Computed values

HSE06-D3(BJ)//r2SCAN+rVV10 run on methylated a-SiO2 (SiOCH model) with 2.8 Si-CH3 and 1.4 OH per nm², reaction O-H* + Ru(EtCp)2 → O-Ru(EtCp)* + EtCpH (Ru(EtCp)2 = bis(ethylcyclopentadienyl)ruthenium) at a full inhibitor layer of (dimethylamino)dimethyl(3,3,3-trifluoropropyl)silane (bound by SiMe2(C2H4CF3)(NMe2) + H* → SiC5H10F3* + C2H7N; 0.7 per nm²), 1.45 nm² cell (remark: not checked against measurements; an unconfirmed saddle; includes a rearrangement of the surface; one patch of a glass that a learned potential made; the slab may have a lower form) finished: transition-state energy relative to the separated reactants = 1.99 eV, ΔE‡ (from the adsorbed state) = 2.79 eV, ΔE‡ shift of the TS level by the inhibitor (inhibited − uninhibited, best site on each) = 0.75 eV